Computed values

- α-cristobalite SiO2(101) terminated by 4.9 non-geminal single silanol groups per nm², reaction O-TaCl4* + H2O → O-TaCl3(OH)* + HCl (co-reactant's ligand exchange; following O-H* + TaCl5 → O-TaCl4* + HCl; the grafted Ta is bonded to one O and one OH of the surface), 1.63 nm² cell: HSE06-D3(BJ)//r²SCAN+rVV10 (remark: not checked against measurements) precursor-state adsorption energy before reaction (negative = bound) -1.23 eV, E(separated products) − E(separated reactants) 0.03 eV, best-site reaction energy including product desorption, from separated reactants to separated products (best of the sites found) -0.11 eV, E_rxn with the gaseous product still adsorbed, relative to the separated reactants -0.41 eV, E_des of the gaseous product 0.44 eV
- Si(111) with a full layer of F, one on each top Si atom, etch step (*Si)3Si• + NF3(g) → (*Si)3SiF + NF2(g) (the dangling bond taking F from NF3), 1.15 nm² cell: HSE06-D3(BJ)//r²SCAN+rVV10 (remark: not checked against measurements) adsorption energy of the unreacted molecule (negative = exothermic) -0.13 eV, energy of reaction between the separated reactants and the separated products -3.09 eV, energy change from the separated reactants to the products as adsorbed, desorption not included -3.17 eV, desorption energy (E_des) of the gas-phase product 0.08 eV